Simulation summary

| compound | space group | theory | result |
|---|---|---|---|
| Cr$_2$ReO$_6$ | P4$_2$/mnm | r²SCANh | computed direct gap E$_g$^dir 1.43 eV; density ρ 7.01 g/cm³; E$_{compound}$ − E$_{competing}$ phases -1 meV per atom |
| MnSnS$_2$ | Pnma | r²SCAN+rVV10 | computed direct gap E$_g$^dir 1.43 eV |
| Pb$_2$SbI | R-3m | r²SCAN+rVV10 | computed direct gap E$_g$^dir 0.17 eV |
| RuNb2O6 | Pbcn | r²SCAN | computed direct gap E$_g$^dir 0.50 eV |